DFT results

Q: What does rev-vdW-DF2 give for the loss of one H atom from adsorbed N2H4 to the Mo(110) surface, leaving NH2NH* and H*, at a N(CH3)2 precoverage of 2.7 per nm² (1.12 nm² of surface per periodic cell)?
A: The N-H bond length in the transition state (breaking bond) is 1.28 angstrom, the magnitude of the imaginary frequency at the transition state in the rigid-slab approximation is 1116 1/cm, the transition-state net Bader charge of the adsorbate is -0.33 e and the ZPVE correction to the forward barrier height is -0.16 eV.